| crystal | case | method | remark | potential energy V (zero for the slab at rest with the projectile far away) [eV] |
|---|---|---|---|---|
| chlorine-terminated silicon (100) in the 2×1 reconstruction (one Cl at each end of every dimer) | one impact of a neutral 50 eV Xe atom, θ = 0°, impact point 0.1 Å from the uppermost Si atom, impact parameter 0.75 Å to an Cl at +1.9 Å and 0.10 Å to an Si at 0 Å relative to the top, T<sub>s</sub> = 0 K, at the instant of maximum projectile force | RPBE on r2SCAN geometries | not checked against measurements; one trajectory, not a mean | 11.53 |
| m-HfO<sub>2</sub>(-111) fluorinated to 18.3 F atoms/nm² | one impact of a neutral 25 eV Ar atom, incident at 30° from the normal, on a line that passes 1.72 Å from F 1.0 Å above the top and 1.09 Å from Hf 0.5 Å below the top, slab at 0 K, at the moment of the greatest force on the projectile | RPBE on r2SCAN geometries | not checked against measurements; one trajectory, not a mean | 10.85 |